DFT results

crystal & symmetry & system & method & remark & result \\
\hline
Y3PdAg2 & P4/mmm & (110) surface, 5.0 Å film & HSEsol & - & electronic density of states near the Fermi level (within about 0.2 eV) 0.716 states/eV per atom \\
HfAuCuIn & - & (110) film, about 9 Å thick & vdW-DF3-opt1 & - & electronic density of states near the Fermi level (within about 0.2 eV) 0.478 states/eV per atom \\
FePd2Au & P4/mmm & Mn substituting for Fe, 1 in 8 & MS-B86bl & - & electronic density of states near the Fermi level (within about 0.4 eV) 0.608 states/eV per atom; DOS spin polarization near EF -50.26 %; cell spin magnetic moment 31.22 μ_B; max. atomic spin moment ms 3.921 μ_B \\
Cu2MoSe4 & - & vanadium on the molybdenum site in a sheet, 1 out of 4 & hybrid DFT (HSE06) & - & electron affinity χ 5.74 eV \\
SrCaPtAu & F-43m & - & PET-OMAD-S (machine-learned potential) & - & volume 23.2 Å³/atom \\
Sr3AlO & Pm-3m & point defect V_Al^0, 40-atom simulation cell & LDA (VWN) & - & electronic density of states near the Fermi level (within about 0.4 eV) 0.590 states/eV per atom \\
Ba3RuN3 & P63/m & (0001) surface, 8.2 Å film & r2SCAN+SOC & doubtful: it includes the strain energy of another functional's geometry & surface energy σ 0.58 J/m^2 \\
K5RbAu2Br4 & C2 & - & DFT (PBEsol) & doubtful & electron band mass 0.77 m_0 \\